With r²SCAN+rVV10, we obtain for the reaction P(SiH3)3(g) + Cl* → P(SiH3)2* + SiH3Cl(g) (exchange with a surface group; the two bonds swap partners) at a surface Si atom on Cl-terminated Si(111) (1.15 nm² surface cell) a saddle-point distance R(P···Si) of the bond formed in the reaction of 2.43 Å, a saddle-point distance R(Si···Cl) of the bond formed in the reaction of 2.37 Å, a saddle-point distance R(P···Si) of the bond broken in the reaction of 2.39 Å and a saddle-point distance R(Si···Cl) of the bond broken in the reaction of 3.72 Å.